Computed values

Si-N bond breaking by F⁻(aq) in SiCN modeled as a SiF3-NHCH3 cluster, extra explicit waters: 3, etchant: 1 M, mechanism: associative | DLPNO-CCSD(T)/CBS//B3LYP-D4 plus ωB97M-V/SMD solvation (remark: this method missed its lab check; the change with temperature is unreliable; ωB97M-V's Si-N barriers are far below those from measured etch rates) | lg(k/s⁻¹) per bond from Eyring theory at 80 °C and c(etchant) = 1 mol/L: 5.7
the aqueous cleavage of the Si-N bond of Si(NH2)2F-N(SiH3)2 (a cluster model of silicon nitride) by OH⁻ with N(CH3)4⁺, 3 further explicit waters, etchant at 1 mol/L, its parts already together, associative path | ωB97M-V/C-PCM//B3LYP-D4 (remark: this method missed its lab check; the change with temperature is unreliable; ωB97M-V's Si-N barriers are far below those from measured etch rates) | log10 of the per-bond transition state theory rate in s⁻¹ at 80 °C with 1 M preformed etchant complex: 4.4
water attack that cleaves the Hf–N bond of the oxidized hafnium nitride surface model HfF3-NH2 in an aqueous medium, model with 3 extra explicit waters, bond hydrolysis in pure water | LC-ωPBE-D3(BJ)/SMD//B3LYP-D4 (remark: this method missed its lab check; the change with temperature is unreliable; the metal has fewer neighbors than in many solids, so may react far more easily than its film; the metal may hold too few waters; ωB97M-V's barriers on metals are below measured ones) | log10 of the Eyring rate constant per bond (s⁻¹) in pure water at 80 °C: 5.4 | log10 of the Eyring rate constant per bond (s⁻¹) in pure water at 160 °C: 6.8
hydrolytic scission of the Si–O linkage of SiF3-OSi(NH2)3, a molecular model of silicon oxynitride, facilitated by H3PO4 in aqueous medium, extra explicit waters: 3, etchant: 1 M, mechanism: associative | PBE0-D3(BJ)/SMD//B3LYP-D4 (remark: this method missed its lab check; the change with temperature is unreliable; another of the molecules may react from a side branch more easily) | lg(k/s⁻¹) per bond from Eyring theory at 80 °C and c(etchant) = 1 mol/L: 6.6 | lg(k/s⁻¹) per bond from Eyring theory at 160 °C and c(etchant) = 1 mol/L: 7.4